Computed values

Q: What does PBEsol give for manganese aluminum boride MAB phase (100) (10.1 Å thin film)?
A: The magnetization M is 0.48 μ_B/atom.